B20 TcSi, Pb dopant on a Si site, 1 of 16 replaced / DFT-LDA (remark: doubtful: it includes the strain energy of another functional's geometry) / energy of substitution: 3.91 eV
Au2CuSn4 (space group #12) / GGA-PBEsol / density of states within about 0.4 eV of the Fermi energy: 0.365 states/eV per atom
Ge2Bi2Se5 (space group #8) / r²SCAN / lattice constant a: 12.95 Å / b: 5.792 Å / cell parameter along the c axis: 9.104 Å / D_calc: 6.273 g/cm^3 / average distance from each atom to its closest neighbor: 2.649 Å / lattice parameter β (conventional cell): 132.0 deg
LiSn3BiTe5, (11-20) film, about 9 Å thick (on the ordered crystal's own axes) / GGA-PBEsol / VBM depth below vacuum: 4.55 eV
rutile VO2 (space group P42/mnm), (101) surface, 7.2 Å film / HSE03 / magnetization M: 0.33 μB/atom
Sn6GeSi3 (space group P1), neutral Si vacancy (next to 1 Ge and 3 Si), 30-atom cell / OFR2 (remark: doubtful: a label or description may not fit the structure that was computed) / density of states within about 0.4 eV of the Fermi energy: 0.256 states/eV per atom
LaY2ScP4 (space group P2/m) / GGA-PBEsol / density of states within about 0.4 eV of the Fermi energy: 0.142 states/eV per atom
ScSiSe3, Ge dopant on a Si site in a sheet, 1 of 8 replaced / r²SCAN / energy of substitution: 0.53 eV
Ga7P4Sb3 (space group #8), neutral Sb vacancy (site 2 of 3), 42-atom supercell / GGA-PBEsol (remark: doubtful) / total magnetization of the cell: 0.238 Bohr magnetons / max. atomic spin moment ms: 0.021 Bohr magnetons
IrRh4 (10-11) surface (space group #166), film 4.6 angstroms in thickness / N12 (remark: doubtful: it includes the strain energy of another functional's geometry) / surface energy γ: 2.67 J m⁻²
CdCl2-type CoCl2 (space group R-3m) / r²SCAN / magnetization M: 1.00 μB/atom
Rb2NiCl5 (space group #107) / PBEsol+DMFT / largest long-lived d-shell local moment in the paramagnetic state: 1.029 Bohr magnetons / highest instantaneous on-site magnetic moment of the d electrons: 1.387 Bohr magnetons
CsLuTe2 (space group #166), neutral Cs vacancy, 28-site supercell, all Δμ = 0 relative to the elemental phases / optB88-vdW (remark: doubtful: it includes the strain energy of another functional's geometry) / formation enthalpy: 2.37 eV
Co12Ni3Pd (space group #187) / HSE (remark: doubtful: the cells may be in different spin or electronic states, so their differences needn't come from the stated change) / density of states within about 0.4 eV of the Fermi energy: 0.365 states/eV per atom / degree of spin polarisation around EF: -46.72 % / max. atomic spin moment ms: 2.021 Bohr magnetons
YNi2Cu4 (space group I4/mmm), (101) surface, 3.8 Å film / HSE12s+SOC / vacuum work function: 4.51 eV
InGa6P5As2 (space group #160), neutral P vacancy (site 5 of 5), 42-atom supercell / DFT-LDA (remark: doubtful) / total magnetization of the cell: 0.000 Bohr magnetons / max. atomic spin moment ms: 0.000 Bohr magnetons
pyrite-type PdN2 (space group Pa-3), neutral N interstitial, 48-atom cell, Pd-rich / MACE-MPA-0+D3(BJ) (machine-learned potential) / formation enthalpy: 1.73 eV
MgMoO4 (space group #15), F dopant on an O site (2-fold site), 1 of 24 replaced / PBEsol+DMFT / largest long-lived d-shell local moment in the paramagnetic state: 0.895 Bohr magnetons / highest instantaneous on-site magnetic moment of the d electrons: 1.638 Bohr magnetons
Mg2Pd5Au5 (space group #12), neutral Pd-on-Mg antisite defect, 36-atom supercell / r²SCAN / average outward displacement of the defect's nearest neighbors: 0.007 Å / maximum change in position of a host atom: 0.033 Å
cubic antiperovskite Ba3SnO, La dopant on a Ba site, 8.33% La substitution / r²SCAN / lattice constant a: 5.433 Å / average distance from the dopant site to its 2 nearest neighbors: 2.416 Å / relative change in volume per atom: -1.901 %
TaW2MoS8 (space group #8), P dopant on a S site (site 1 of 8), 1 of 32 replaced / DFT-LDA (remark: doubtful: it includes the strain energy of another functional's geometry) / energy of substitution: 1.99 eV
Y8SbAs3Te4 (space group #166), neutral H interstitial, 32-site supercell, all Δμ = 0 relative to the elemental phases / PET-OMAD-S (machine-learned potential) / formation enthalpy: -0.03 eV
Sr2GeAsSb (space group #2) / r²SCAN+D3(BJ)-ATM / E_f: -0.91 eV atom⁻¹
Ga3Al5P8 (space group #160), neutral Ga vacancy (site 3 of 3), 48-atom supercell / TPSSh / theoretical E_gap (HOMO-LUMO): 0.000 eV